Calculated properties

Q: What does DFT (PBEsol) give for tetragonal EuCrO₄(100) surface [No. 141] (t_film = 10.9 Å)?
A: The largest spin moment on one atom is 6.399 μB.

Q: What does r2SCAN+D3(BJ) give for trigonal HfZr₂TiS₈ [No. 156]?
A: The lattice constant a is 3.603 Å and the lattice constant c is 23.24 Å.